DFT (r2SCAN) predicts that Ta<sub>2</sub>BaKO<sub>6</sub> in Fm-3m, #225 has a volume of 13 Å³/atom.